First-principles data

Calculations on a Zn atom (bonded to 4 O; 3.94 Å from the defect) at an O vacancy (charge +2; the missing O was bonded to 1 In, 1 Ga and 2 Zn; nearest metals In at 2.2 Å, Ga at 2.4 Å, Zn at 2.4 Å, Zn at 2.5 Å and In at 3.6 Å) in a-InGaZnO4 model prepared by cooling at 270 K/ps with r2SCAN (remark: such values missed their lab check; a learned potential made the glass) yield a quadrupole coupling C_Q of ⁶⁷Zn of 27.5 MHz and a field-gradient asymmetry η of 0.79.